DFT results

Q: What does hybrid DFT (HSE06) give for YAl3C3 [P6_3/mmc, No. 194]?
A: The cell volume per atom is 12.4 Å3/atom.

Task: estimate the DFT (r2SCAN) result for Co3Si8 [Pm-3m].
Answer: cell volume per atom 13.2 Å3/atom